First-principles data

Compound & System & Method & Remark & Result \\
\hline
Ru(CH2CHCHCH2)(PhEt) adsorbed on Ru(10-15) precovered with 1.2 PhEt per nm² & 1.69 nm² cell, PhEt: ethylbenzene & optB88-vdW//rev-vdW-DF2 & the same calculation in rev-vdW-DF2 missed its lab check on clean surfaces; an adsorbate's ring lies on the surface, and has nearly left its metal & adsorption energy (negative if bound) -4.86 eV; change in adsorption energy from the clean surface (positive if weaker) -0.42 eV \\
GaMe3 adsorbed on α-cristobalite SiO2(101) with 4.9 NH2 per nm² & coverage 0.61 per nm², intact & ωB97M-V//r2SCAN+rVV10 & not checked against measurements; the surface is metastable, as it has a lower form & adsorption energy (negative if bound) -1.11 eV \\
Ir(MeCp)(cod) adsorbed on Ir(111) precovered with 5.0 O per nm² & 1.61 nm² cell, cod: 1,5-cyclooctadiene & optB88-vdW//rev-vdW-DF2 & the same calculation in rev-vdW-DF2 missed its lab check on clean surfaces & adsorption energy (negative if bound) -1.65 eV; change in adsorption energy from the clean surface (positive if weaker) -0.28 eV \\
atomic F adsorbed on Ru/Si-terminated CsCl-type RuSi(110) precovered with 14.4 Ru per nm² & in-plane cell area 0.97 nm² & optB88-vdW//rev-vdW-DF2 & the same calculation in rev-vdW-DF2 missed its lab check on clean surfaces; the surface itself rearranges; the program warned about an electronic state & adsorption energy (negative if bound) -4.90 eV; change in adsorption energy from the clean surface (positive if weaker) -0.10 eV \\
SiH3(NMe2) adsorbed on fluorinated MgO(111), with 13.1 bridging F per nm² & molecular adsorbate, areal density 1.09 nm⁻² & r2SCAN+rVV10 & not checked against measurements & adsorption energy (negative if bound) -0.39 eV \\
CH3CH2CH2N(CH3)CH3 adsorbate on Al/Cu-terminated θ-phase CuAl2(101) & - & optB88-vdW//rev-vdW-DF2 & the same calculation in rev-vdW-DF2 missed its lab check & adsorption energy (negative if bound) -1.26 eV; formation energy (against CH4(g), NH3(g) and H2(g)) 2.56 eV \\
SiI2 adsorbed on Si-terminated Mo3Si(110) precovered with 14.8 N per nm² & 1.35 nm² cell & r2SCAN+rVV10//rev-vdW-DF2 & the same calculation in rev-vdW-DF2 missed its lab check on clean surfaces; the surface itself rearranges; the layer rearranges into a lower form than its reference; the layer has a lower arrangement that the search missed; may include a further rebuilding of the surface & adsorption energy (negative if bound) -0.96 eV \\
chd adsorbed on Rh(111) precovered with 1.9 (Cp) per nm² & 1.57 nm² cell, chd: 1,3-cyclohexadiene & RPBE//rev-vdW-DF2 & the same calculation in rev-vdW-DF2 missed its lab check on clean surfaces & adsorption energy (negative if bound) -0.12 eV \\
AlCl3 adsorbed on Al-terminated RuAl(100) precovered with 5.6 Cl per nm² & 1.07 nm² cell & r2SCAN+rVV10//rev-vdW-DF2 & the same calculation in rev-vdW-DF2 missed its lab check on clean surfaces; the search may have missed a lower arrangement of the layer & adsorption energy (negative if bound) -2.27 eV; change in adsorption energy from the clean surface (positive if weaker) 0.39 eV \\
SiCl4 adsorbed on the Mo-precovered (19.4 nm⁻²), Si-terminated (112) surface of tetragonal MoSi2 & in-plane cell area 1.24 nm² & optB88-vdW//rev-vdW-DF2 & the same calculation in rev-vdW-DF2 missed its lab check on clean surfaces; an adsorbed state may be short-lived; it may split as it lands & adsorption energy (negative if bound) -1.09 eV \\
Mo(acac)3 adsorbed on Mo(110) precovered with 1.1 acac per nm² & 1.75 nm² cell, acac: acetylacetonate & optB88-vdW//rev-vdW-DF2 & the same calculation in rev-vdW-DF2 missed its lab check on clean surfaces; the layer rearranges into a higher form than its reference, and a lower one may exist; the search may have missed a lower arrangement of the layer & adsorption energy (negative if bound) -5.88 eV; change in adsorption energy from the clean surface (positive if weaker) 0.62 eV \\
Si2H6 adsorbed on Si-terminated NbSi2(10-12) precovered with 7.8 CH3O per nm² & 1.53 nm² cell & rev-vdW-DF2 & this method missed its lab check on clean surfaces; the surface itself rearranges; an adsorbed state may be short-lived; it may split as it lands & adsorption energy (negative if bound) -0.28 eV \\
SiMe3(NMe2) adsorbed on fluorinated wurtzite ZnO(0001), with 5.6 bridging F per nm² & coverage 0.92 per nm², intact & RPBE-D3//r2SCAN+rVV10 & not checked against measurements; the slab has an unscreened polarization field; a bond of the surface opens & adsorption energy (negative if bound) -1.53 eV \\
ZnEt2 adsorbed on clean GaP(110) & molecular adsorbate, areal density 0.80 nm⁻² & ωB97M-V//r2SCAN+rVV10 & the same calculation in r2SCAN+rVV10 missed its lab check; at best metastable, as a reacted form is lower in r2SCAN+rVV10 & adsorption energy (negative if bound) -1.12 eV \\
TaBr5 adsorbed on Si-terminated TaSi2(10-12) precovered with 13.8 H per nm² & 1.53 nm² cell & RPBE//rev-vdW-DF2 & the same calculation in rev-vdW-DF2 missed its lab check on clean surfaces; it may split as it lands & adsorption energy (negative if bound) 0.24 eV \\
TiCl4 adsorbed on the CH3-precovered, Si-terminated C54-TiSi2(111) surface (8.8 CH3/nm²) & in-plane cell area 1.36 nm² & rev-vdW-DF2 & this method missed its lab check on clean surfaces; the surface itself rearranges; an adsorbed state may be short-lived; may include a further rebuilding of the surface & adsorption energy (negative if bound) -0.52 eV \\
SiCl3OCH3 adsorbate on the Si-terminated (021) surface of ZrSi2 (axis setting c < a < b) & - & rev-vdW-DF2 & this method missed its lab check; an adsorbed state has a lower form, perhaps behind a barrier & adsorption energy (negative if bound) -0.45 eV; formation energy (against CH4(g), H2O(g), SiH4(g), HCl(g) and H2(g)) -2.65 eV \\
Cl(ads) as an atomic adsorbate on Al-terminated Ni2Al3(10-11) & - & optB88-vdW//rev-vdW-DF2 & the same calculation in rev-vdW-DF2 missed its lab check & adsorption energy (negative if bound) -4.35 eV; formation energy (against HCl(g) and H2(g)) -2.15 eV \\
Al(CH3)2Cl/Al-terminated Al3Ti(110) with an F precoverage of 15.0 nm⁻² & in-plane cell area 1.4 nm² & RPBE//rev-vdW-DF2 & the same calculation in rev-vdW-DF2 missed its lab check on clean surfaces; the surface itself rearranges; the layer rearranges into a higher form than its reference, and a lower one may exist; the layer has a lower arrangement that the search missed; may include a further rebuilding of the surface & adsorption energy (negative if bound) -0.34 eV \\
SiMe3(NMe2) adsorbed on bare tetragonal SrTiO3(001), SrO-ended & molecular adsorbate, areal density 0.83 nm⁻² & RPBE-D3//r2SCAN+rVV10 & not checked against measurements; the real surface's reconstruction is left out & adsorption energy (negative if bound) -1.08 eV \\
SiH4 adsorbate on RhSi(011) in the MnP structure type (axis setting b < a < c), Si-terminated and precovered with 10.1 F atoms per nm² & in-plane cell area 1.58 nm² & RPBE//rev-vdW-DF2 & the same calculation in rev-vdW-DF2 missed its lab check on clean surfaces; the surface itself rearranges; the layer rearranges into a lower form than its reference; an adsorbed state may be short-lived; it may split as it lands; may include a further rebuilding of the surface & adsorption energy (negative if bound) 0.15 eV \\
CoCl2 adsorbed on Al/Co-terminated CoAl(110) precovered with 3.3 CH3CH(CH2)CH3 per nm² & 0.91 nm² cell & optB88-vdW//rev-vdW-DF2 & the same calculation in rev-vdW-DF2 missed its lab check on clean surfaces & adsorption energy (negative if bound) -3.02 eV \\
Mo(CO)6/Ti(0001), clean surface & molecular adsorbate, areal density 0.84 nm⁻² & rev-vdW-DF2 & the same calculation in r2SCAN+rVV10 missed its lab check; the program warned about an electronic state; at best metastable, as a reacted form is lower in r2SCAN+rVV10 & adsorption energy (negative if bound) -11.20 eV \\
adsorbed AsH3 on a bare monoclinic HfO2 (001) surface & molecular adsorbate, areal density 0.95 nm⁻² & rev-vdW-DF2//r2SCAN+rVV10 & not checked against measurements; the surface is metastable, as it has a lower form & adsorption energy (negative if bound) -0.66 eV \\
SiMe3Cl adsorbed on GaAs(110), with one OH on each top Ga and one H on each top As & coverage 0.74 per nm², intact & r2SCAN+rVV10 & not checked against measurements; the surface is metastable, as it has a lower form; at best metastable, as a reacted form is lower in r2SCAN+rVV10 & adsorption energy (negative if bound) -0.52 eV \\
H2/Al3Sc(111) adsorption system (Al/Sc-terminated, 8.6 CH3/nm² preadsorbed) & in-plane cell area 1.16 nm² & r2SCAN+rVV10//rev-vdW-DF2 & the same calculation in rev-vdW-DF2 missed its lab check on clean surfaces & adsorption energy (negative if bound) -0.06 eV \\
adsorbed OH on β-Si3N4(0001) with surface Si–H and NH densities of 6.0 and 6.0 nm⁻² & molecular adsorbate, areal density 0.67 nm⁻² & r2SCAN+rVV10 & not checked against measurements; at best metastable, as a reacted form is lower in r2SCAN+rVV10; a bond of the surface opens & adsorption energy (negative if bound) -1.29 eV \\
Co(tmeda)Cl2 adsorbed on Si-terminated CoSi2(111) precovered with 8.1 Cl per nm² & 1.49 nm² cell, tmeda: tetramethylethylenediamine & rev-vdW-DF2 & this method missed its lab check on clean surfaces; the surface itself rearranges & adsorption energy (negative if bound) -0.98 eV \\
WCl5 adsorbed on the Cl-precovered (6.4 nm⁻²), Si-terminated (112) surface of tetragonal WSi2 & in-plane cell area 1.24 nm² & rev-vdW-DF2 & this method missed its lab check on clean surfaces; the surface itself rearranges; the layer has a lower arrangement that the search missed; may include a further rebuilding of the surface & adsorption energy (negative if bound) -0.59 eV \\
TaCl5 on Al-precovered (17.2 nm⁻²), Al-terminated Al3Ta(110) & in-plane cell area 1.4 nm² & RPBE//rev-vdW-DF2 & the same calculation in rev-vdW-DF2 missed its lab check on clean surfaces; an adsorbed state may be short-lived & adsorption energy (negative if bound) 0.24 eV; change in adsorption energy from the clean surface (positive if weaker) 1.16 eV \\
SiH3(NMe2) adsorbed on bare anatase TiO2(001) & molecular adsorbate, areal density 0.78 nm⁻² & rev-vdW-DF2//r2SCAN+rVV10 & not checked against measurements; the real surface's reconstruction is left out; the surface is metastable, as it has a lower form & adsorption energy (negative if bound) -1.92 eV \\
InMe3 adsorbed on Si(100)-(2×1), with one Br on each dimer atom & molecular adsorbate, areal density 0.85 nm⁻² & RPBE-D3//r2SCAN+rVV10 & not checked against measurements; at best metastable, as a reacted form is lower in r2SCAN+rVV10 & adsorption energy (negative if bound) -0.41 eV \\